gaseous SiCl3(hfac) (name: trichloro(hexafluoroacetylacetonato)silane) was studied in PBE0-D3(BJ)//ωB97X-D3(BJ) (remark: not checked against measurements), where its vertical ionization energy equals 10.50 eV, its adiabatic ionization energy equals 9.83 eV, its vertical electron affinity equals 1.51 eV, its adiabatic electron affinity equals 2.95 eV and its anion vertical detachment energy equals 3.76 eV. gaseous TaCl4Br (name: bromotetrachlorotantalum) was studied in CCSD(T)//ωB97X-D3(BJ) (remark: not checked against measurements), where its vertical ionization energy equals 10.80 eV, its adiabatic ionization energy equals 9.85 eV, its vertical electron affinity equals 2.35 eV, its adiabatic electron affinity equals 2.63 eV and its anion vertical detachment energy equals 2.82 eV. gaseous AsCl2(hmds) (name: (bis(trimethylsilyl)amino)dichloroarsine) was studied in B2GP-PLYP-D3(BJ)//ωB97X-D3(BJ) (remark: not checked against measurements), where its vertical ionization energy equals 9.26 eV, its adiabatic ionization energy equals 8.64 eV, its adiabatic electron affinity equals 1.64 eV and its anion vertical detachment energy equals 3.45 eV. Within B2GP-PLYP-D3(BJ)//ωB97X-D3(BJ), gaseous BMe2(acac) (name: (acetylacetonato)dimethylborane) (remark: not checked against measurements) is found to have a vertical ionization energy of 8.74 eV, an adiabatic ionization energy of 7.97 eV, a vertical electron affinity of 0.11 eV, an adiabatic electron affinity of 0.48 eV and an anion vertical detachment energy of 0.73 eV. Within B2GP-PLYP-D3(BJ)//ωB97X-D3(BJ), gaseous PtCl2(cod) (name: dichloro(1,5-cyclooctadiene)platinum) (remark: not checked against measurements) is found to have a vertical ionization energy of 8.83 eV, an adiabatic ionization energy of 8.83 eV, a vertical electron affinity of 0.39 eV, an adiabatic electron affinity of 1.15 eV and an anion vertical detachment energy of 1.89 eV. gaseous Ta(NEt)I3 (name: (ethylimido)triiodotantalum) was studied in CCSD(T)//ωB97X-D3(BJ) (remark: not checked against measurements), where its vertical ionization energy equals 9.09 eV, its adiabatic ionization energy equals 8.95 eV and its adiabatic electron affinity equals 1.65 eV. Within CCSD(T)//ωB97X-D3(BJ), gaseous SnH3(OSiMe3) (name: trihydrido(trimethylsiloxo)tin) (remark: not checked against measurements) is found to have a vertical ionization energy of 9.92 eV, an adiabatic ionization energy of 8.96 eV, an adiabatic electron affinity of 0.13 eV and an anion vertical detachment energy of 1.88 eV. gaseous GaMe2(NC4H8) (name: dimethyl(pyrrolidino)gallium) was studied in CCSD(T)//ωB97X-D3(BJ), where its vertical ionization energy equals 7.91 eV. Within ωB97M-V//ωB97X-D3(BJ), gaseous Y(OAc)3 (name: tris(acetato)yttrium) (remark: not checked against measurements) is found to have a vertical ionization energy of 10.72 eV and an adiabatic ionization energy of 9.82 eV. Within PBE0-D3(BJ)//ωB97X-D3(BJ), gaseous SbMe2(NEtMe) (name: (ethylmethylamido)dimethylantimony) (remark: not checked against measurements) is found to have a vertical ionization energy of 7.56 eV and an adiabatic ionization energy of 6.97 eV. gaseous ReBr5 (name: rhenium pentabromide) was studied in CCSD(T)//ωB97X-D3(BJ) (remark: not checked against measurements), where its vertical ionization energy equals 8.82 eV, its adiabatic ionization energy equals 8.89 eV, its vertical electron affinity equals 3.35 eV, its adiabatic electron affinity equals 3.95 eV and its anion vertical detachment energy equals 4.31 eV. gaseous InCl3(NHMe2) (name: trichloro(dimethylamine)indium) was studied in CCSD(T)//ωB97X-D3(BJ) (remark: not checked against measurements), where its vertical ionization energy equals 11.05 eV, its adiabatic ionization energy (the cation is in loosely held pieces) equals 9.35 eV, its adiabatic electron affinity equals 1.32 eV and its anion vertical detachment energy equals 2.62 eV. Within r2SCAN-D4//ωB97X-D3(BJ), gaseous SbCl2(NHtBu) (name: (tert-butylamido)dichloroantimony) (remark: not checked against measurements) is found to have a vertical ionization energy of 8.76 eV, an adiabatic electron affinity of 1.53 eV and an anion vertical detachment energy of 2.71 eV. gaseous ZrCl3(NiPr2) (name: trichloro(diisopropylamido)zirconium) was studied in B2GP-PLYP-D3(BJ)//ωB97X-D3(BJ) (remark: not checked against measurements), where its vertical ionization energy equals 8.86 eV, its adiabatic ionization energy equals 8.30 eV, its vertical electron affinity equals 0.27 eV, its adiabatic electron affinity equals 0.89 eV and its anion vertical detachment energy equals 1.44 eV. gaseous Sb(OH)(OiPr)2 (name: hydroxodiisopropoxoantimony) was studied in PBE0-D3(BJ)//ωB97X-D3(BJ) (remark: not checked against measurements), where its vertical ionization energy equals 9.21 eV, its adiabatic ionization energy equals 8.76 eV, its adiabatic electron affinity equals 0.41 eV and its anion vertical detachment energy equals 2.01 eV. gaseous NbF5(NCMe) (name: (acetonitrile)pentafluoroniobium) was studied in r2SCAN-D4//ωB97X-D3(BJ) (remark: not checked against measurements), where its vertical ionization energy equals 12.19 eV, its adiabatic ionization energy (the cation is rearranged) equals 11.38 eV, its vertical electron affinity equals 0.57 eV and its anion vertical detachment energy (the anion is in loosely held pieces) equals 2.65 eV. gaseous Mg(NEtMe)2 (name: bis(ethylmethylamido)magnesium) was studied in PBE0-D3(BJ)//ωB97X-D3(BJ) (remark: not checked against measurements), where its vertical ionization energy equals 6.67 eV, its adiabatic ionization energy equals 6.67 eV, its adiabatic electron affinity equals 0.40 eV and its anion vertical detachment energy equals 1.12 eV. Within r2SCAN-D4//ωB97X-D3(BJ), gaseous NbF4(OtBu) (name: (tert-butoxo)tetrafluoroniobium) (remark: not checked against measurements) is found to have a vertical ionization energy of 11.07 eV, an adiabatic ionization energy (the cation is in loosely held pieces) of 9.77 eV, a vertical electron affinity of 0.43 eV, an adiabatic electron affinity of 1.14 eV and an anion vertical detachment energy of 1.73 eV. Within ωB97M-V//ωB97X-D3(BJ), gaseous SbCl3(py) (name: trichloro(pyridine)antimony) (remark: not checked against measurements) is found to have a vertical ionization energy of 9.39 eV, an adiabatic ionization energy of 8.64 eV, a vertical electron affinity of 0.15 eV, an adiabatic electron affinity (the anion is in loosely held pieces) of 1.69 eV and an anion vertical detachment energy (the anion is in loosely held pieces) of 3.85 eV. Within r2SCAN-D4//ωB97X-D3(BJ), gaseous Sc(vinyl)3 (name: trivinylscandium) (remark: not checked against measurements) is found to have a vertical ionization energy of 8.44 eV, an adiabatic ionization energy (the cation is rearranged) of 5.10 eV, an adiabatic electron affinity (the anion is rearranged) of 0.26 eV and an anion vertical detachment energy (the anion is rearranged) of 0.88 eV. gaseous HfCl3(hmds) (name: (bis(trimethylsilyl)amido)trichlorohafnium) was studied in B2GP-PLYP-D3(BJ)//ωB97X-D3(BJ) (remark: not checked against measurements), where its vertical ionization energy equals 9.43 eV, its adiabatic ionization energy equals 8.85 eV, its vertical electron affinity equals 0.00 eV, its adiabatic electron affinity equals 0.79 eV and its anion vertical detachment energy equals 1.77 eV. Within r2SCAN-D4//ωB97X-D3(BJ), gaseous Cr(C2H4)(CO)5 (name: pentacarbonyl(ethylene)chromium) (remark: not checked against measurements; the double hybrid and the other functionals disagree) is found to have a vertical ionization energy of 8.10 eV and an adiabatic ionization energy of 7.95 eV. gaseous W(vtms)(CO)4 (name: tetracarbonyl(vinyltrimethylsilane)tungsten) was studied in r2SCAN-D4//ωB97X-D3(BJ) (remark: not checked against measurements), where its vertical ionization energy equals 7.56 eV, its adiabatic ionization energy (the cation is rearranged) equals 7.41 eV, its vertical electron affinity equals 0.63 eV, its adiabatic electron affinity (the anion is rearranged) equals 1.82 eV and its anion vertical detachment energy (the anion is rearranged) equals 2.38 eV. gaseous TePhCl (name: chloro(phenyl)tellurium) was studied in CCSD(T)//ωB97X-D3(BJ) (remark: not checked against measurements), where its vertical ionization energy equals 8.21 eV, its adiabatic ionization energy equals 7.97 eV, its vertical electron affinity equals 0.65 eV, its adiabatic electron affinity equals 1.65 eV and its anion vertical detachment energy equals 2.59 eV. Within B2GP-PLYP-D3(BJ)//ωB97X-D3(BJ), gaseous SeH(NiPr2) (name: (diisopropylamido)hydridoselenium) (remark: not checked against measurements) is found to have a vertical ionization energy of 8.16 eV, an adiabatic electron affinity (the anion is in loosely held pieces) of 0.57 eV and an anion vertical detachment energy (the anion is in loosely held pieces) of 2.44 eV. Within ωB97M-V//ωB97X-D3(BJ), gaseous MnCp(CO)(SMe2) (name: carbonyl(cyclopentadienyl)(dimethyl sulfide)manganese) (remark: not checked against measurements) is found to have a vertical ionization energy of 5.96 eV. gaseous Mn(OH)(hfac) (name: (hexafluoroacetylacetonato)(hydroxo)manganese) was studied in PBE0-D3(BJ)//ωB97X-D3(BJ) (remark: not checked against measurements), where its vertical ionization energy equals 9.43 eV, its adiabatic ionization energy equals 8.52 eV, its vertical electron affinity equals 1.59 eV, its adiabatic electron affinity equals 2.08 eV and its anion vertical detachment energy equals 2.55 eV. gaseous TeH(NiPr2) (name: (diisopropylamido)hydridotellurium) was studied in ωB97M-V//ωB97X-D3(BJ) (remark: not checked against measurements), where its vertical ionization energy equals 8.04 eV, its adiabatic electron affinity (the anion is in loosely held pieces) equals 0.80 eV and its anion vertical detachment energy (the anion is in loosely held pieces) equals 2.29 eV. gaseous NbF5(thf) (name: pentafluoro(tetrahydrofuran)niobium) was studied in r2SCAN-D4//ωB97X-D3(BJ) (remark: not checked against measurements), where its vertical ionization energy equals 10.70 eV, its adiabatic ionization energy (the cation is in loosely held pieces) equals 9.73 eV, its vertical electron affinity equals 0.44 eV, its adiabatic electron affinity equals 0.99 eV and its anion vertical detachment energy equals 1.68 eV. Within CCSD(T)//ωB97X-D3(BJ), gaseous Ta(vinyl)Cl4 (name: tetrachloro(vinyl)tantalum) (remark: not checked against measurements) is found to have a vertical ionization energy of 10.56 eV, an adiabatic ionization energy (the cation is rearranged) of 8.98 eV, a vertical electron affinity of 1.98 eV, an adiabatic electron affinity of 2.30 eV and an anion vertical detachment energy of 2.51 eV.